At the HSE06 level, Cd4HgSe5 (space group I-4) shows a theoretical band gap of 1.14 eV.

According to PBEsol, VRuCoSi3 (space group R3m) (under 12 GPa) has a theoretical band gap of 0.00 eV.

At the PBEsol level, Co3Ga2B2 (space group Cmmm) shows a theoretical band gap of 0.00 eV.

According to HSE06, Si2GeSn (space group Cm) (uniaxial strain ε = -1.5% along [010]) has a theoretical band gap of 0.42 eV.

At the RS-DDH level, SiSSe (space group C2/m) (at 1 GPa) shows a theoretical band gap of 3.71 eV.

According to HSE06+D3, Se2S (space group C2) has a theoretical band gap of 2.49 eV.

According to HSE06, Ca3PN3 (space group P4/mmm) has a theoretical band gap of 0.00 eV.

According to evGW0@r2SCAN, ZnSiS3 (space group R-3) has a theoretical band gap of 3.10 eV.